Crystal; Symmetry; Theory; Exciton binding energy Eb (Wannier–Mott model) [eV]; Effective Bohr radius of the Mott-Wannier exciton [Å]
GaSeCl; No. 31; the Wannier-Mott model (on r2SCAN's masses and permittivity); 0.164; 9.7